Sc3Lu3Gd10O24 (space group No. 148), site: Gd1 by PBEsol, at the ground state's structure → estimated energy of the trivalent cerium 5d state below the bottom of the conduction band 0.95 eV